Calculated properties

| formula | symmetry | functional | total magnetic moment per atom [μB/atom] |
|---|---|---|---|
| CaHgI3 | P-31m, trigonal | r2SCAN+rVV10 | 0.00 |